Calculated properties

Compound & Symmetry & Case & Method & Result \\
\hline
tetragonal AlCoGe & P4/nmm & +2% (110) biaxial strain & WC & density of states within about 0.2 eV of the Fermi level 0.435 states/eV per atom; spin polarisation near the Fermi level 26.30 %; largest spin moment on one atom 0.442 μB \\
Sn6Si3Ge & R3m & - & PBEsol & formation energy 0.11 eV/atom \\
tetragonal Zn2BeMnO4 & I-42m & -0.8% uniaxial deformation along [110] & MS1 & net magnetic moment 0.62 μB/atom \\
pyroxene-type GaBiO3 & - & +0.75% (010) biaxial strain & B1WC & calculated band gap 3.03 eV \\